Calculated properties

[LDA] FeSe(10-10) slab in P63mc, 13.5 Å thick film (remark: not the ground state): magnetic moment = 1.17 μB per atom
[LDA] Li2AgSn in Fm-3m, (110) surface, 6.7 Å film: ⟨d_NN⟩ = 2.668 Å, slab thickness between the outermost nuclei = 4.871 Å, minimum distance between any two atoms = 2.546 Å
[PBEsol] B20 MnSi, V_Si[0] defect, manganese-rich, 32 atoms/cell: energy of formation = 2.35 eV
[PBEsol] niggliite (SnPt), (10-10) surface, 10.7 Å thick film: specific surface energy = 1.07 J m⁻²
[HSE06@PBE] zinc-blende GaAs(110) slab, 22.0 Å thick film: ionisation energy = 5.24 eV [observed: ionisation energy = 5.5 eV (zinc blende, single crystal, (110) face, cleaved in UHV)]
[PBEsol] 6H-SiC in P63mc, As_C defect (site 1 of 3), 1 out of 24: a = 3.114 Å, unit-cell edge length c = 15.29 Å, average distance from the dopant site to its 4 nearest neighbors = 2.218 Å, change in average atomic volume = 3.053 %
[PBEsol] AlGa3N3As in P3m1: a = 3.329 Å, unit-cell edge length c = 22.67 Å
[WC] WZ AlAs, Ge_Al defect, doped with 25% germanium: calculated ε(lowest unoccupied) − ε(highest occupied) = 0.000 eV
[r²SCAN] SnTiSe4 in P2/m (remark: doubtful: it includes the strain energy of another functional's geometry): E_f = -0.78 eV per atom
[PBEsol] Bi2Ca(001) slab in Cmcm, 4.5 Å thick film: WF = 3.71 eV
[BLYP+D3] B1 ZnO(110) slab, 6.1 Å thick film: specific surface energy = 1.98 J m⁻²
[r²SCAN] Al3Cu(111) slab in Pm-3m, 9.0 Å thick film: specific surface energy = 0.80 J m⁻²